Calculated properties

formula	space group	case	functional	remark	substitution energy E_sub [eV]
Ru3CoNi4	P2/m	Pt substituting for Ni (next to 4 Ni and 8 Ru), 1 in 16	r2SCAN	doubtful: it includes the strain energy of another functional's geometry	-0.08